Ti3Ni4Si4 (Immm) by r²SCAN => net spin moment 0.00 μB/atom
PbSn(BO3)2 (R-3) by r²SCAN => average volume per atom 12.1 Å^3/atom
AgAl3As2Te2 (P-4m2) by DD-RSH-CAM with spin-orbit coupling => calculated energy band gap 1.68 eV
Sr3Bi2Se6 (R-3m) by HSE06+D3 => average volume per atom 28.3 Å^3/atom